We ran transition-state theory on HSE06-D3(BJ)//r2SCAN+rVV10 on the reaction O-Zr(NMe2)3* + H2S → O-Zr(NMe2)2(SH)* + HNMe2 (co-reactant's ligand exchange; following O-H* + Zr(NMe2)4 → O-Zr(NMe2)3* + HNMe2; the grafted Zr is bonded to one O and one OH of the surface) on α-cristobalite SiO2(101) slab with 4.9 single Si–OH groups per square nanometer of surface (simulation cell of area 1.63 nm²) (remark: r2SCAN+rVV10 missed its lab check on barriers; the products lie above the transition state; the starting surface has a lower form) and found that its log10 of the rate of crossing the barrier in s⁻¹ (from the gas at 1 Torr, per free site, 100 °C) is 4.6, its log10 of the rate of crossing the barrier in s⁻¹ (from the gas at 1 Torr, per free site, 200 °C) is 4.0, its log10 of the rate of crossing the barrier in s⁻¹ (from the gas at 1 Torr, per free site, 300 °C) is 3.6, its log10 of the rate of crossing the barrier in s⁻¹ (from the gas at 1 Torr, per free site, 400 °C) is 3.4, its log10 of the rate constant of crossing the barrier in s⁻¹ (from the adsorbed state, 100 °C) is 8.8 and its log10 of the rate constant of crossing the barrier in s⁻¹ (from the adsorbed state, 200 °C) is 9.5.